Calculated properties

crystal  space group  method  formation energy per atom [eV/atom]
Mo₂KCl₃F₄  C2, #5  DFT (r2SCAN)  -2.13